Formula; Space group; Functional; Remark; Result
Sn2SiGeO8; C2; DFT (PBEsol); doubtful; "average bond length from Si to its 4 closest atoms 1.647 angstrom; average bond length from Ge to its 4 closest atoms 1.776 angstrom"
Si3GeN4O2; P1; DFT (PBE); -; average bond length from Si to its 4 closest atoms 1.719 angstrom
Ge3SnSi2N8; Pm; DFT (PBE); -; "average bond length from Si to its 4 closest atoms 1.765 angstrom; average bond length from Sn to its 4 closest atoms 1.999 angstrom"
GeSn4SiN8; Pm; DFT (PBEsol); -; "average bond length from Si to its 4 closest atoms 1.790 angstrom; average bond length from Sn to its 4 closest atoms 2.026 angstrom"
ordered Sn0.5Si0.5C; Cm; DFT (PBEsol); -; "average bond length from Si to its 4 closest atoms 1.904 angstrom; average bond length from Sn to its 4 closest atoms 2.170 angstrom"
SiGe3O8; C2; DFT (PBE); -; "average bond length from Si to its 4 closest atoms 1.636 angstrom; average bond length from Ge to its 4 closest atoms 1.764 angstrom"
SiGe3N4O2; P1; r2SCAN meta-GGA; -; average bond length from Si to its 4 closest atoms 1.703 angstrom
Hf2SiGeO8; Cm; DFT (PBE); -; "average bond length from Si to its 4 closest atoms 1.640 angstrom; average bond length from Ge to its 4 closest atoms 1.760 angstrom"